Simulation summary

1. Hf2TaNbGe2 (Immm), (001) surface, 7.3 Å film: N12 (remark: doubtful: it includes the strain energy of another functional's geometry) γ_surf 2.0 J/m²
2. V4O9Br (P1), far configuration: DFT-HSE06 calculated largest gap near EF 1.388 eV, calculated E_LUMO − E_HOMO 0.673 eV, cell spin magnetic moment 2 μB, maximum site-projected spin moment 0.616 μB
3. Al4InRh5 (101) (P4/mmm), 8.7 Å thick: DFT-HSE06 (remark: doubtful: it includes the strain energy of another functional's geometry) γ_surf 2.5 J/m²
4. Al4Y5La (101) (P4/mmm), 10.5 Å thick: MACE-MPA-0 (machine-learned potential) γ_surf 1.1 J/m²
5. RhTa (001) (P2/m), 18.1 Å thick: DFT-HSE06 calculated electronic band gap 0.0 eV [experimental value: bulk RhTa (phase not stated): band gap 0 eV (a metal, no gap)]
6. Ge3Si7C2 (P3m1), neutral point defect v(Si) (site 7 of 7), 48-atom host supercell: GFN1-xTB (tight binding) average DOS within approximately ±0.4 eV of the Fermi level 0.248 states/eV per atom
7. RuV11 (C2/m), point defect Ti(V) (site 1 of 5), 1 of 22 replaced: SevenNet-l3i5 (machine-learned potential) substitutional energy 0.2 eV
8. double perovskite Cs2NaFeCl6 (Fm-3m), neutral Cl vacancy, 30-atom cell: DFT-PBEsol cell spin magnetic moment 14 μB, maximum site-projected spin moment 3.818 μB
9. GaIn3Te4 (11-20) (R-3m), 10.7 Å thick: DFT (LDA) average DOS within approximately ±0.2 eV of the Fermi level 0.178 states/eV per atom
10. AlGa2PAs2 (010) (Imm2), 4.0 Å thick: DFT-r2SCAN mean nearest-neighbor separation 2.342 Å, vertical distance between the film's topmost and bottommost nuclei 3.674 Å, minimum nearest-neighbour distance 2.280 Å
11. NbTaGe (001) (Pnma), 16.9 Å thick: BEEF-vdW workfunction 4.5 eV
12. CrSeBr (P3m1): DFT-HSE06 calculated electronic band gap 1.8 eV
13. La2Rh4ZnGe3 (C222), Si substituting for Ge (4-fold site), 1 in 9: r2SCAN+SOC average DOS within approximately ±0.4 eV of the Fermi level 0.573 states/eV per atom
14. Al10AuCuNi4 (C2): DFT-r2SCAN average DOS within approximately ±0.4 eV of the Fermi level 0.287 states/eV per atom, mixing enthalpy with respect to P2 Ni2CuAl5 and P2 Ni2AuAl5 -1.043 meV per atom
15. SmAu2Si2 (I4/mmm): SCAN+rVV10 calculated electronic band gap 0.0 eV
16. Zn4S3Se (P63mc): DFT-HSE06 calculated largest gap near EF 2.732 eV, calculated E_LUMO − E_HOMO 2.732 eV